aqueous Si–F bond cleavage in Si(OH)3-F by H2O with the assistance of HF, 1 M etchant, 3 more waters treated explicitly, associative channel | ωB97M-V/C-PCM//B3LYP-D4 (remark: this method missed its lab check; the change with temperature is unreliable) | base-10 logarithm of the per-bond Eyring rate in s⁻¹ at 80 °C and an etchant concentration of 1 mol L⁻¹ -1.5
the aqueous cleavage of the Si-N bond of Si(NH2)3-NHSiH3 (a cluster model of silicon nitride) by NH2OH (by its O), 3 further explicit waters, etchant at 1 mol/L, associative path | r2SCAN-D4/SMD//B3LYP-D4 (remark: this method missed its lab check; the change with temperature is unreliable; ωB97M-V's Si-N barriers are far below those from measured etch rates) | base-10 logarithm of the per-bond Eyring rate in s⁻¹ at 80 °C and an etchant concentration of 1 mol L⁻¹ 2.8
F⁻-induced Si–Si bond scission in the silicon model cluster Si(SiH3)2(OH)–SiH3 in water, no further explicit waters, etchant at 1 mol/L, associative path | ωB97M-V/C-PCM//B3LYP-D4 (remark: this method missed its lab check; the change with temperature is unreliable; with so few waters the separated reactants lie too high, so the etchant seems too reactive) | base-10 logarithm of the per-bond Eyring rate in s⁻¹ at 80 °C and an etchant concentration of 1 mol L⁻¹ 8.9
aqueous cleavage of the Ti-N bond of Ti(OOH)(OH)2-NHTi(OH)3 (a cluster model of titanium nitride in peroxide) by water, hydrolysis pathway, in pure water, 3 extra water molecules treated explicitly | PBE0-D3(BJ)/SMD//B3LYP-D4 (remark: this method missed its lab check; the change with temperature is unreliable; the metal has fewer neighbors than in many solids, so may react far more easily than its film; the metal may hold too few waters; ωB97M-V's barriers on metals are below measured ones; forms with a further bridge, which can be much lower, were left out) | log₁₀(k_TST/s⁻¹) per bond (pure H₂O, 80 °C) 8.9 | log₁₀(k_TST/s⁻¹) per bond (pure H₂O, 160 °C) 8.0
aqueous reaction of water with Si(NH2)3-NH2 (a model cluster for silicon nitride) that breaks the Si–N bond with the help of H2PO4⁻, 1 M etchant, 3 more waters treated explicitly, associative channel | LC-ωPBE-D3(BJ)/SMD//B3LYP-D4 (remark: this method missed its lab check; the change with temperature is unreliable; ωB97M-V's Si-N barriers are far below those from measured etch rates) | base-10 logarithm of the per-bond Eyring rate in s⁻¹ at 80 °C and an etchant concentration of 1 mol L⁻¹ 1.7 | base-10 logarithm of the per-bond Eyring rate in s⁻¹ at 160 °C and an etchant concentration of 1 mol L⁻¹ 3.8
silicon–oxygen bond rupture by F⁻ in water for the Si(OH)3–OTi(OH)3 cluster representing titanium silicate, 1 M etchant, 3 more waters treated explicitly, associative channel | r2SCAN-D4/SMD//B3LYP-D4 (remark: this method missed its lab check; the change with temperature is unreliable; the metal has fewer neighbors than in many solids, so may react far more easily than its film; the metal may hold too few waters; forms with a further bridge, which can be much lower, were left out) | base-10 logarithm of the per-bond Eyring rate in s⁻¹ at 80 °C and an etchant concentration of 1 mol L⁻¹ 5.3
the aqueous cleavage of the Si-Ge bond of Si(GeH3)(OH)2-GeH3 (a cluster model of SiGe) by water (helped by H3PO4), 3 further explicit waters, etchant at 1 mol/L, associative path | LC-ωPBE-D3(BJ)/SMD//B3LYP-D4 (remark: this method missed its lab check; the change with temperature is unreliable; ωB97M-V's barriers for Ge and SiGe are far above those from measured etch rates) | base-10 logarithm of the per-bond Eyring rate in s⁻¹ at 80 °C and an etchant concentration of 1 mol L⁻¹ -3.4 | base-10 logarithm of the per-bond Eyring rate in s⁻¹ at 160 °C and an etchant concentration of 1 mol L⁻¹ -2.5
reaction in water of the OH⁻ anion with the silicon nitride model compound Si(OH)3-N(SiH3)2 to break the Si–N bond, 1 M etchant, 3 more waters treated explicitly, associative channel | PBE0-D3(BJ)/SMD//B3LYP-D4 (remark: this method missed its lab check; the change with temperature is unreliable; ωB97M-V's Si-N barriers are far below those from measured etch rates) | base-10 logarithm of the per-bond Eyring rate in s⁻¹ at 80 °C and an etchant concentration of 1 mol L⁻¹ 1.6
H3PO4-assisted hydrolysis of the Si–N bond in the SiCN cluster model Si(CH3)3-NHSiH3 in aqueous solution, direct mechanism with no adduct intermediate, 3 additional explicit waters, etchant concentration 1 mol/L | LC-ωPBE-D3(BJ)/SMD//B3LYP-D4 (remark: this method missed its lab check; the change with temperature is unreliable; ωB97M-V's Si-N barriers are far below those from measured etch rates) | base-10 logarithm of the per-bond Eyring rate in s⁻¹ at 80 °C and an etchant concentration of 1 mol L⁻¹ 4.2 | base-10 logarithm of the per-bond Eyring rate in s⁻¹ at 160 °C and an etchant concentration of 1 mol L⁻¹ 4.0
aqueous cleavage of the Si-N bond of Si(NH2)3-N(SiH3)2 (a cluster model of silicon nitride) by acetic acid, 1 M etchant, 3 more waters treated explicitly, associative channel | ωB97M-V/C-PCM//B3LYP-D4 (remark: this method missed its lab check; the change with temperature is unreliable; probably overstates the barrier, as another protonated group would leave first; ωB97M-V's Si-N barriers are far below those from measured etch rates) | base-10 logarithm of the per-bond Eyring rate in s⁻¹ at 80 °C and an etchant concentration of 1 mol L⁻¹ -1.7
the aqueous cleavage of the Si-Br bond of SiH(SiH3)2-Br (a cluster model of silicon after a halogen's etch) by water (helped by HF), 3 further explicit waters, etchant at 1 mol/L, associative path | LC-ωPBE-D3(BJ)/SMD//B3LYP-D4 (remark: this method missed its lab check; the change with temperature is unreliable; rough, as its top isn't a saddle) | base-10 logarithm of the per-bond Eyring rate in s⁻¹ at 80 °C and an etchant concentration of 1 mol L⁻¹ 6.6
the aqueous cleavage of the Si-Si bond of SiH(SiH3)2-SiH3 (a cluster model of silicon) by H3PO4, 3 further explicit waters, etchant at 1 mol/L, direct path with no adduct | r2SCAN-D4/SMD//B3LYP-D4 (remark: this method missed its lab check; the change with temperature is unreliable) | base-10 logarithm of the per-bond Eyring rate in s⁻¹ at 80 °C and an etchant concentration of 1 mol L⁻¹ -10.3 | base-10 logarithm of the per-bond Eyring rate in s⁻¹ at 160 °C and an etchant concentration of 1 mol L⁻¹ -7.9
HCl-mediated Si–N bond cleavage in the Si(NH2)3-N(SiH3)2 cluster model of SiN_x in water, adduct-free direct pathway, 1 M etchant as a preformed complex, 3 added explicit waters | ωB97M-V/C-PCM//B3LYP-D4 (remark: this method missed its lab check; the change with temperature is unreliable; probably overstates the barrier, as another protonated group would leave first; ωB97M-V's Si-N barriers are far below those from measured etch rates) | log10 of the pseudo-first-order Eyring rate constant per bond in s⁻¹ at 80 °C and 1 mol/L preassociated etchant -12.8
aqueous cleavage of the Hf-N bond of Hf(NH2)3-NHHf(NH2)3 (a cluster model of a nitrogen-rich nitride of Hf) by HCl, with 3 extra waters treated explicitly, 1 mol L⁻¹ preassembled etchant, metal first coordinates the incoming group | ωB97M-V/C-PCM//B3LYP-D4 (remark: this method missed its lab check; the change with temperature is unreliable; rough, as its top isn't a saddle; the metal has fewer neighbors than in many solids, so may react far more easily than its film; the metal may hold too few waters; ωB97M-V's barriers on metals are below measured ones; forms with a further bridge, which can be much lower, were left out) | log10 of the pseudo-first-order Eyring rate constant per bond in s⁻¹ at 80 °C and 1 mol/L preassociated etchant 3.2
aqueous-phase reaction of H2O with GeH2(GeH3)-GeH3 (Ge cluster model) that breaks the Ge-Ge bond, microsolvated by 3 additional waters, in pure water, direct adduct-free channel | r2SCAN-D4/SMD//B3LYP-D4 (remark: this method missed its lab check; the change with temperature is unreliable; rough, as its top isn't a saddle; ωB97M-V's barriers for Ge and SiGe are far above those from measured etch rates) | log₁₀(k_TST/s⁻¹) per bond (pure H₂O, 80 °C) -13.5 | log₁₀(k_TST/s⁻¹) per bond (pure H₂O, 160 °C) -9.9
the aqueous cleavage of the Si-Si bond of Si(SiH3)(OH)2-SiH3 (a cluster model of silicon) by acid hydrolysis with H3O⁺, 3 further explicit waters, etchant at 1 mol/L, direct path with no adduct | DLPNO-CCSD(T)/CBS//B3LYP-D4 plus ωB97M-V/SMD solvation (remark: this method missed its lab check; the change with temperature is unreliable; probably too high, as the hydronium must stay beside the bond) | base-10 logarithm of the per-bond Eyring rate in s⁻¹ at 80 °C and an etchant concentration of 1 mol L⁻¹ -11.1 | base-10 logarithm of the per-bond Eyring rate in s⁻¹ at 160 °C and an etchant concentration of 1 mol L⁻¹ -8.7